First-principles data

Calculations on Cu2NiFeO4 (P2/m) with r²SCAN yield an energy of formation of -1.07 eV per atom.
Calculations on Ti4SnB4S (P-6m2) with GGA-PBE yield an energy of formation of -1.00 eV per atom.